DFT results

| Compound | Case | Functional | Remark | Ground-state QTAIM charge of Ru [e] | Bader charge on core-ionised Ru, counting the hole's positive charge [e] | Highest minus lowest initial-state Ru 3d5/2 core-level shift (CLS) among like atoms [eV] |
|---|---|---|---|---|---|---|
| bare Ru(0001) | surface Ru atom (bonded to H and 9 Ru; level with the adsorbate-free surface's top heavy atom; one of 4 alike) beside reacted Ru(EtCp)2 (split into C14H16Ru (on Ru) and 2 × H (on Ru)), coverage 0.99 per nm² | r²SCAN on r²SCAN+rVV10 geometries | other products may be lower | 0.00 | -0.28 | 0.08 |